[rev-vdW-DF2//r2SCAN+rVV10] β-ZrF4(100) with one added ZrF4 unit, reaction Zr* + 4 F* + 2 Al(CH3)3(g) → ZrF2(CH3)2(g) + 2 AlF(CH3)2(g) at the added Zr atom (originally bonded to 6 F), 1.54 nm² cell (remark: r2SCAN+rVV10 missed its lab check on which materials etch): overall reaction energy per atom removed = 1.90 eV